Computed values

- corundum (Al2O3), nearest-neighbor Ga_Al–Ca_Al pair, charge 0, spin 1/2, about C1 symmetry, nucleus: O with 3 Al at 1.87 to 2.00 Å, with the most spin: HSE06 integrated p spin density inside the atomic PAW sphere 0.473 electrons